DFT results

We ran SCAN on WCr$_2$PtN [P4/mmm] (remark: doubtful: it includes the strain energy of another functional's geometry) and found that its formation enthalpy is -0.47 eV atom⁻¹. We ran PBEsol on GaAlAs$_2$ [P3m1] and found that its formation enthalpy is -0.36 eV atom⁻¹. We ran AM05 on Zr2TlN MAX phase (remark: doubtful: it includes the strain energy of another functional's geometry) and found that its formation enthalpy is -1.19 eV atom⁻¹. We ran BEEF-vdW on WGe$_2$ [I4/mmm] and found that its formation enthalpy is 0.13 eV atom⁻¹. When TaSeS [R3m] (15% unlike-species pairs, R3m ordering) is calculated with LDA (remark: doubtful: it includes the strain energy of another functional's geometry), the formation enthalpy is -1.03 eV atom⁻¹. When AgGe$_2$P$_3$ [Imm2] is calculated with LDA (remark: doubtful: it includes the strain energy of another functional's geometry), the formation enthalpy is 0.01 eV atom⁻¹. We ran SevenNet-0 (machine-learned potential) on SrVS$_3$ [Cmc2$_1$] and found that its formation enthalpy is -1.29 eV atom⁻¹. When Ag$_8$Sn$_3$ [C2/m] is calculated with MS0 (remark: doubtful: it includes the strain energy of another functional's geometry), the formation enthalpy is -0.03 eV atom⁻¹. We ran LDA on C$_{12}$H$_4$I$_4$O$_2$S$_4$ [P$\bar{1}$] and found that its formation enthalpy is 0.02 eV atom⁻¹. When CuAg$_2$NbS$_3$Te [Cc] is calculated with r2SCAN, the formation enthalpy is -0.56 eV atom⁻¹. We ran revTPSS on Mg$_3$Pd$_4$Ga$_2$ [P$\bar{3}$m1] (remark: doubtful: it includes the strain energy of another functional's geometry) and found that its formation enthalpy is -0.64 eV atom⁻¹. When Fe$_3$PtNi$_4$ [Pmmm] is calculated with PET-OMat-S (machine-learned potential), the formation enthalpy is -0.07 eV atom⁻¹.